DFT results

- bare Mo(110) surface, surface Mo atom (bonded to 10 Mo, and to Cl and Al of the adsorbate; 0.1 Å above the adsorbate-free surface's top heavy atom; one of 2 alike) beside reacted AlCl3 (split into AlCl (on Mo) and 2 × Cl (on Mo)), adsorption density 0.89 nm⁻²: PBEsol ΔSCF on r2SCAN+rVV10 geometries (remark: its lab check passed, but had no case like this; other products may be lower) binding energy E_b of the molybdenum 3d5/2 level with respect to the Fermi energy after calibration to one experimental line 227.68 eV, Mo 3d5/2 binding energy shift relative to the substrate peak -0.22 eV